| formula | space group | system | functional | result |
|---|---|---|---|---|
| B4 Be2 Ti4 Zn1 | Cmmm, no. 65 | - | anisotropic Eliashberg theory in r2SCAN | superconducting transition temperature from anisotropic Eliashberg theory with the r2SCAN functional 0.0 K |
| rhenium triiodide (ReI3) | R-3m, no. 166 | - | r2SCAN | net magnetic moment μ 0.00 Bohr magnetons per atom |
| Cs2 Na1 O9 P3 | P2_13, no. 198 | - | r2SCAN | volume per atom 17.7 Å³ per atom |
| Se2O5 | P21/c | - | r2SCAN+D4 | min. optical phonon freq. 23 cm-1; max. Gamma-point phonon frequency (incl. LO/TO splitting) 1034 cm-1; total hyperbolic bandwidth 405 cm-1; lowest polar phonon frequency 92 cm-1 |
| KBaHgSbO6 | F-43m | - | r2SCAN+rVV10 | net magnetic moment μ 0.00 Bohr magnetons per atom |
| K4 O3 Zn1 (010) surface | Cc, no. 9 | - | r2SCAN | surface energy 0.49 J/m^2 |
| Mo4 O8 Si1 | F-43m, no. 216 | temperature: 900, bands: hse06, carriers: electrons, doping: 19 | AMSET without the carriers' screening of phonons (r2SCAN's bands fitted to HSE06's, with spin-orbit coupling) | n-type Seebeck coefficient S (10¹⁹ cm⁻³, 900 K, AMSET) -509 μV/K; n-type PF_max at 900 K calculated with AMSET 14.0 μW/(cm K²); (S²σ)_max along the best-performing axis (n-type, T = 900 K, AMSET) 14.0 μW/(cm K²); n-type power factor anisotropy at 900 K (AMSET, best-axis peak over worst-axis value at the same doping) 1.0; zT_max (n-type, 900 K, assumed κ_lat) 0.87 |
| LaAlN2 | P3121 | - | r2SCAN | static εr 20.1 |